Simulation summary

When an O atom (bonded to 3 In and 1 Ga; 3.83 Å from the defect) at an O vacancy holding one H (charge +1; as H on metal; the missing O was bonded to 1 In and 3 Ga; nearest metals Ga at 2.0 Å, Ga at 2.3 Å, Ga at 2.4 Å, In at 2.5 Å and Ga at 3.7 Å) in amorphous InGaZnO4 is calculated with HSE06 on r2SCAN geometries (remark: such values missed their lab check; a learned potential made the glass), the ¹⁷O NMR quadrupolar coupling parameter C_Q is -2.38 MHz.